Computed values

* parallel bilayer of Bi2Se3 midway between AbCaB CaBcA and AbCaB AbCaB stacking, stacking order: bottom → top, anions: uppercase: r2SCAN+rVV10 (remark: not checked against measurements) energy relative to AbCaB CaBcA stacking 33.94 meV per unit cell, distance from the top atomic plane of the lower layer to the bottom atomic plane of the upper layer 3.064 Å
* F/a-HfO2 at 6.7 F atoms nm⁻², O atom (bonded to C, and to Hf of the surface) of intact adsorbed CO2, surface concentration Γ = 0.84 nm⁻²: r2SCAN+rVV10 (remark: one small patch, and a learned potential made the glass; the surface is metastable, as it has a lower form; a bond of the surface opens) O–C bond length 1.17 Å, distance from adsorbate O to the bonded surface Hf atom 2.37 Å, vertical position with respect to the top non-H surface atom prior to adsorption -0.4 Å
* zinc blende ZnS (#216), interstitial hydrogen, using elemental reference phases for the atomic chemical potentials: r2SCAN with HSE06 band edges (remark: not checked against measurements) formation energy with the Fermi level at midgap 1.43 eV, preferred defect charge q with the electron chemical potential at mid-gap 1 e
* an extra H atom in amorphous Ta50C25N25, in one cell, at the most stable site, with nearby atoms Ta 1.91, Ta 2.01, Ta 2.02 Å away: r²SCAN (remark: a learned potential made the glass) Bader charge on H -0.57 e, approximate partial atomic volume of hydrogen 2.6 Å^3, maximum atomic displacement in the host (occurring for C) 0.16 Å
* Mo (Im-3m), ordered alloy with Zn on 1 of 16 Mo sites, neutral Mo15Zn cell of symmetry Pm-3m, in tension along [100], other stresses relaxed: r²SCAN d(Mo–Mo) (most elongated Mo–Mo bond, tensile strain ε = 12.5%) 3.616 Å, d(Mo–Mo) (most elongated Mo–Mo bond, tensile strain ε = 15%) 3.708 Å
* wurtzite GaN (#186), manganese substitutional on gallium adjacent to a missing nitrogen atom, charge +2, spin 3/2, about Cs symmetry, nucleus: Ga with 3 N at 1.89 to 1.90 Å, 3.48 Å from the atom with the most spin, mean of 2 alike: r2SCAN on HSE06 geometries (remark: may be spin-contaminated; the isotropic part lacks core polarization; in a test radical the isotropic part was over 25% off the all-electron value) isotropic hf interaction constant a of ⁶⁹Ga -27.5 MHz, dipolar hyperfine coupling T(⁶⁹Ga) (A∥ = A_iso + 2T) -8.09 MHz
* the reaction Hf(NH)Br3* → HfBr3* + NH* on Hf/N-terminated HfN(100): rev-vdW-DF2 (remark: this method missed its lab check; only an estimate, as no saddle converged) transition-state energy relative to the adsorbed reactant 2.42 eV
* the gas-phase dissociation BMe2(hfac)⁺ → BMe(hfac)⁺ + CH3, hfac: hexafluoroacetylacetonato: ωB97M-V//ωB97X-D3(BJ) (remark: not checked against measurements) dissociation energy at 0 K 0.19 eV
* amorphous SiO2 with 4.1 F per nm², C atom (bonded to 2 H, N and C) of intact adsorbed (3-aminopropyl)triethoxysilane, coverage 0.69 per nm²: r2SCAN ΔSCF on r2SCAN+rVV10 geometries (remark: its lab check passed, but had no case like this; one small patch, and a learned potential made the glass; the surface is metastable, as it has a lower form) binding energy Eb of the carbon 1s level with respect to the vacuum level of the surface without adsorbates (calibrated to one measured line) 291.89 eV
* the reaction Ti(CH3)Cp2* → Ti(CH3)(Cp)* + (Cp)* on Si/Ti-terminated C54-TiSi2(131) (axes a < b < c): optB88-vdW//rev-vdW-DF2 (remark: the same calculation in rev-vdW-DF2 missed its lab check; an adsorbate's ring lies on the surface, and has nearly left its metal) transition-state energy relative to the adsorbed reactant 0.15 eV
* ferroelectric NbLiO3 (#161), cadmium substitutional on niobium, under the most favourable growth conditions for the dopant, Δμ_Cd = -1.44 eV and Δμ_Nb = -7.72 eV relative to the elemental phases: r2SCAN with HSE06 band edges (remark: not checked against measurements) formation energy with the Fermi level at midgap 2.37 eV
* beta-Si3N4 (#176), hafnium substitutional on silicon adjacent to a hafnium substitutional on silicon, charge -2, atom: N with 1 Si at 1.63 Å and 2 Hf at 1.99 to 2.00 Å, 2.0 Å from the defect: PBEsol ΔSCF on r2SCAN geometries (remark: such values missed their lab check) nitrogen 1s core-electron binding energy minus its value at the same site in the defect-free lattice -2.80 eV, N 1s core-level shift with respect to the site-averaged pristine bulk value -2.71 eV
* non-crystalline In-Ga oxide of metal composition In:Ga = 2:1, In atom (bonded to 5 O at 2.08 to 2.15 Å), pristine structure from quench run 8: r2SCAN with semicore states (remark: such values missed their lab check, which had only other elements; a learned potential made the glass) QCC C_Q for In-115 236 MHz
* 4H-SiC (#186), vanadium substitutional on silicon adjacent to interstitial fluorine, 4H polytype, charge +1, spin 1/2, on the quasi-cubic site of Si, about C1 symmetry, nucleus: C with 3 Si at 1.82 to 1.87 Å and 1 V at 1.99 Å, 1.99 Å from the atom with the most spin: HSE ¹³C hyperfine A-tensor eigenvalue closest to zero -6.68 MHz, principal ¹³C hyperfine coupling constant of intermediate magnitude -15.1 MHz, ¹³C hyperfine tensor eigenvalue with the largest absolute value -15.9 MHz, core spin-polarisation contribution to the ¹³C Fermi contact term 1.32 MHz
* BAs (F-43m) with a substitutional silicon concentration of 1.1×10²¹ cm⁻³ (3.12% of the boron sublattice), periodic dopants in charge state q = 0, undoped lattice parameters from r2SCAN, w/o SOC: LAK on r2SCAN geometries (remark: the same calculation in HSE06 missed its lab check) optical mass m_opt of the unperturbed host bands filled to the same electron concentration 0.376 m_e, unscreened intraband plasma energy ħω_p of the dopant-free host with the Fermi level rigidly shifted to the same electron density 2.04 eV
* uncovered (111) face of rhodium, Ti atom (bonded to 4 O, and to Rh of the surface) of intact adsorbed Ti(OMe)4, surface concentration Γ = 1.01 nm⁻²: r2SCAN ΔSCF on r2SCAN+rVV10 geometries (remark: not checked against measurements; less sure for a transition metal in a compound) core-level Ti 2p3/2 binding-energy shift (relative to Ti bonded to 4 O in gaseous Ti(OMe)4, after adding the adsorbate-free surface's work function) -2.09 eV, initial-state part of the Ti 2p3/2 shift (relative to Ti bonded to 4 O in gaseous Ti(OMe)4, after adding the adsorbate-free surface's work function) 1.08 eV, final-state (screening) part of the Ti 2p3/2 shift (relative to Ti bonded to 4 O in gaseous Ti(OMe)4, after adding the adsorbate-free surface's work function) -3.17 eV
* YAG (Al5Y3O12) (#230), copper substitutional on aluminum, substitutional site 16a, coordination number 6 with O ligands, mean bond length at the site 1.92 Å: r2SCAN with HSE06 band edges (remark: less sure for a partly filled d or f shell; the host's gap may be too narrow; this method missed its lab check) (+/0) thermodynamic transition level above the valence band edge 0.98 eV, (+/0) thermodynamic transition level below the conduction band edge 5.27 eV, (0/-) thermodynamic transition level above the valence band edge 3.04 eV, (0/-) thermodynamic transition level below the conduction band edge 3.21 eV, (-/2-) thermodynamic transition level above the valence band edge 5.09 eV, (-/2-) thermodynamic transition level below the conduction band edge 1.17 eV
* ZrHfO4 (#7), tantalum substitutional on hafnium, polar orthorhombic phase, Hf and Zr in alternate (001) planes, charge 0, spin 1/2, about C1 symmetry, nucleus: Hf with 7 O at 2.03 to 2.27 Å, 3.77 Å from the atom with the most spin: r2SCAN on HSE06 geometries (remark: hardly checked against measurements for such a metal; the isotropic part lacks core polarization) ¹⁷⁷Hf Fermi contact hyperfine interaction 2.12 MHz, ¹⁷⁷Hf dipolar HFC A_dip (A∥ = A_iso + 2A_dip) 0.37 MHz
* bond scission of adsorbed OC(O)CC(O)O that gives OC(O)CCO* and O* on iridium (100): optB88-vdW//rev-vdW-DF2 (remark: the same calculation in rev-vdW-DF2 missed its lab check; the saddle has no imaginary mode on a rigid slab) transition-state energy relative to the adsorbed reactant 0.73 eV
* the reaction cyclo[CH(Si)CHCHCHCH]* → (Cp)* + Si* on Si/Ti-terminated Ti5Si3(0001): harmonic transition-state theory on r2SCAN+rVV10//rev-vdW-DF2 (remark: the same calculation in rev-vdW-DF2 missed its lab check on barriers; run without spin, with rev-vdW-DF2's change with spin added; the program warned about an electronic state) 200 °C forward rate constant, log10(k/s⁻¹) 12.3, 300 °C forward rate constant, log10(k/s⁻¹) 12.4, 400 °C forward rate constant, log10(k/s⁻¹) 12.5, 300 °C reverse rate constant per site at unit coverages, log10(k/s⁻¹) 2.5
* (001)-oriented polar orthorhombic Hf0.5Zr0.5O2 (space group Pca2_1) between short-circuited (110)-oriented tungsten electrodes, 8-cation-layer monodomain film, cation-ordered, sharp interfaces, bcc W electrodes strained to the film lattice, 1/2 excess F per terminal cation at the top interface, P referenced to cubic fluorite and directed toward the top electrode: RPBE on r2SCAN+rVV10 geometries (remark: not checked against measurements) out-of-plane electric field in the film (negative when opposite to the polarization) 3.0 MV/cm
* ferroelectric TaLiO3 (#161), niobium substitutional on tantalum: r2SCAN with HSE06 band edges (remark: a further charge may be stable) lowest value of q among the stable charge states -1 e
* the aqueous oxidation of the Ge-Ge bond of GeH2(OH)-GeH3 (a cluster model of germanium) by ClO⁻, 3 further explicit waters, etchant at 1 mol/L, multistep oxidation: LC-ωPBE-D3(BJ)/SMD//B3LYP-D4 (remark: this method missed its lab check; the change with temperature is unreliable; only the oxidant's O transfer was searched, and its Cl transfer may be much faster; ωB97M-V's barriers for Ge and SiGe are far above those from measured etch rates) log₁₀(k_TST/s⁻¹) per bond (80 °C, [etchant] = 1 M) -7.0
* H-terminated InN(0001), reaction Ga(C2H5)3(g) + H* → Ga(C2H5)2* + C2H6(g) (exchange with a surface group; the molecule's C atom bonds to the surface group's H atom, and the rest of the molecule stays on the surface) at a surface In atom, H adatoms at 0.75 per surface atom, 1.30 nm² cell: transition-state theory on HSE06-D3(BJ)//r2SCAN+rVV10 (remark: not checked against measurements) log10 of the rate constant in s⁻¹ from the adsorbed state at 400 °C 3.7, log10 of the rate constant in s⁻¹ from the adsorbed state at 550 °C 5.4, log10 of the rate constant in s⁻¹ from the adsorbed state at 700 °C 6.5